DFT results

The N(C)–S(C) complex in 4H-SiC [P6_3mc] (4H polytype, charge 0, spin 1/2, on the hexagonal site of C and the quasi-cubic site of C, about Cs symmetry, nucleus: C with 4 Si at 1.88 to 1.89 Å, 3.56 Å from the atom with the most spin, mean of 2 alike) was studied in DD-PBE0 on HSE06 geometries (remark: probably depends on the cell's size), where its isotropic ¹³C hyperfine coupling a equals 28.6 MHz, its axial ¹³C hyperfine coupling b (A∥ = a + 2b) equals 0.26 MHz and its net spin on the atom (in its Voronoi cell) equals 0.006 electrons. Within PBEsol on HSE06 geometries, the Al(C)–Mg(C) complex in cubic diamond (C) (charge 0, spin 1/2, about Cs symmetry, nucleus: C with 4 C at 1.53 to 1.55 Å, 2.43 Å from the atom with the most spin, mean of 2 alike) is found to have an isotropic ¹³C hyperfine coupling a of 8.42 MHz, an axial ¹³C hyperfine coupling b (A∥ = a + 2b) of 2.41 MHz and a net spin on the atom (in its Voronoi cell) of 0.017 electrons.